DFT results

r²SCAN+U predicts that BrCuH2KO6Se2 [P2/c] has an energy above hull (E_hull) of 0.0 meV/atom and a crystallographic density D_x of 3.72 g cm⁻³. DFT (r2SCAN) gives ordered Cs0.75Na0.25Ge [Cmcm] a valence-band separation E_v1 − E_v2 of 0.00 eV.